Simulation summary

Ba4PbP in P4/mmm by HSE06 => elastic-constant Debye temperature TD 144.3 K